First-principles data

Li5NI2 [Immm] by PET-OMAD-S (machine-learned potential) => ΔEf -0.91 eV per atom
RuTi2 [I4/mmm] by PBEsol => ΔEf -0.52 eV per atom
Y3Pt2Zn [P4/mmm] by r2SCAN-L => average volume per atom 21.6 Å^3/atom
LaSeCl [F-43m] by vdW-DF-C09 => conduction-band effective mass 0.94 m₀